DFT results

At the ωB97X-D3(BJ) level, gaseous HtBu-amd⁺ (doublet, cation of: N,N'-di-tert-butylacetamidine) shows a ZPVE of 8.504 eV. According to ωB97X-D3(BJ), gaseous La(iPr-fmd)⁺ (doublet, rearranged, cation of: (N,N'-diisopropylformamidinato)lanthanum) has a ZPVE of 5.908 eV. At the ωB97X-D3(BJ) level, gaseous NbF2Cl2⁺ (singlet, cation of: dichlorodifluoroniobium) shows a ZPVE of 0.216 eV, a lowest harmonic vibrational frequency of 135 cm-1 and a highest harmonic frequency ω_max of 815 cm-1. According to ωB97X-D3(BJ), gaseous GeH(OMe)⁻ (doublet, anion of: hydrido(methoxo)germanium) has a ZPVE of 1.260 eV, a lowest harmonic vibrational frequency of 84 cm-1 and a highest harmonic frequency ω_max of 2985 cm-1. At the ωB97X-D3(BJ) level, gaseous TiF2(OH)2⁺ (doublet, cation of: difluorodihydroxotitanium) shows a ZPVE of 0.790 eV, a lowest harmonic vibrational frequency of 104 cm-1 and a highest harmonic frequency ω_max of 3831 cm-1. According to ωB97X-D3(BJ), gaseous CH2FCHF (name: 1,2-difluoroethyl radical) has a ZPVE of 1.289 eV, a lowest harmonic vibrational frequency of 137 cm-1 and a highest harmonic frequency ω_max of 3227 cm-1. According to ωB97X-D3(BJ), gaseous Ta(OEt)4⁺ (singlet, cation of: tetraethoxotantalum) has a ZPVE of 7.721 eV. At the ωB97X-D3(BJ) level, gaseous ReO2Br (name: bromodioxorhenium) shows a ZPVE of 0.189 eV. At the ωB97X-D3(BJ) level, gaseous Mn(OAc)⁺ (sextet, cation of: (acetato)manganese) shows a ZPVE of 1.402 eV, a lowest harmonic vibrational frequency of 55 cm-1 and a highest harmonic frequency ω_max of 3211 cm-1. According to ωB97X-D3(BJ), gaseous Sn(NH2)4 (name: tetraamidotin) has a ZPVE of 2.760 eV. At the ωB97X-D3(BJ) level, gaseous Re(NMe2)⁺ (sextet, cation of: (dimethylamido)rhenium) (remark: a ground state's spin is unsure) shows a ZPVE of 2.223 eV. According to ωB97X-D3(BJ), gaseous SiH3(iBu) (name: isobutylsilane) has a ZPVE of 4.026 eV. At the ωB97X-D3(BJ) level, gaseous MoCl3(OiPr) (name: trichloro(isopropoxo)molybdenum) shows a ZPVE of 2.798 eV. At the ωB97X-D3(BJ) level, gaseous AlCl2(Me-amd)⁻ (doublet, anion of: dichloro(N,N'-dimethylacetamidinato)aluminium) (remark: the ion is at best metastable) shows a ZPVE of 3.613 eV. At the ωB97X-D3(BJ) level, gaseous NbCl2⁻ (triplet, anion of: niobium dichloride) (remark: a ground state's spin is unsure) shows a ZPVE of 0.049 eV. According to ωB97X-D3(BJ), gaseous AlEt2 (name: diethylaluminium) has a ZPVE of 3.505 eV. At the ωB97X-D3(BJ) level, gaseous AlH3(thf) (name: trihydrido(tetrahydrofuran)aluminium) shows a ZPVE of 3.833 eV. At the ωB97X-D3(BJ) level, gaseous SbH2(OEt)⁻ (doublet, anion of: ethoxodihydridoantimony) shows a ZPVE of 2.187 eV. According to ωB97X-D3(BJ), gaseous Mg(OH)(OMe)⁻ (doublet, anion of: hydroxo(methoxo)magnesium) has a ZPVE of 1.430 eV, a lowest harmonic vibrational frequency of 62 cm-1 and a highest harmonic frequency ω_max of 3932 cm-1. According to ωB97X-D3(BJ), gaseous RuCp(SiH3)(CO)2 (name: dicarbonyl(cyclopentadienyl)(silyl)ruthenium) has a ZPVE of 3.522 eV. At the ωB97X-D3(BJ) level, gaseous InHFCl⁺ (doublet, cation of: chlorofluorohydridoindium) shows a ZPVE of 0.242 eV. At the ωB97X-D3(BJ) level, gaseous PO (name: phosphorus monoxide) shows a ZPVE of 0.081 eV and a harmonic vibrational frequency of 1309 cm-1. At the ωB97X-D3(BJ) level, gaseous Si(OSiH3)⁻ (triplet, anion of: (siloxo)silicon) shows a ZPVE of 0.789 eV, a lowest harmonic vibrational frequency of 114 cm-1 and a highest harmonic frequency ω_max of 2195 cm-1. According to ωB97X-D3(BJ), gaseous SCl2⁺ (doublet, cation of: sulfur dichloride) has a ZPVE of 0.094 eV. According to ωB97X-D3(BJ), gaseous CCl2⁻ (doublet, anion of: dichloromethylene) has a ZPVE of 0.082 eV. At the ωB97X-D3(BJ) level, gaseous WO2F2 (name: difluorodioxotungsten) shows a ZPVE of 0.303 eV, a lowest harmonic vibrational frequency of 187 cm-1 and a highest harmonic frequency ω_max of 1100 cm-1. According to ωB97X-D3(BJ), gaseous Sn(NEtMe)⁺ (singlet, cation of: (ethylmethylamido)tin) has a ZPVE of 3.009 eV. According to ωB97X-D3(BJ), gaseous GaH(NH3)⁺ (doublet, cation of: amminehydridogallium) has a ZPVE of 1.198 eV, a lowest harmonic vibrational frequency of 75 cm-1 and a highest harmonic frequency ω_max of 3556 cm-1. At the ωB97X-D3(BJ) level, gaseous SiClI⁺ (doublet, cation of: chloroiodosilylene) shows a ZPVE of 0.074 eV. At the ωB97X-D3(BJ) level, gaseous HNO⁺ (doublet, cation of: nitroxyl) shows a ZPVE of 0.375 eV. At the ωB97X-D3(BJ) level, gaseous PbI3 (name: lead triiodide) shows a ZPVE of 0.042 eV. At the ωB97X-D3(BJ) level, gaseous La(NH2)3⁺ (doublet, cation of: triamidolanthanum) shows a ZPVE of 1.962 eV.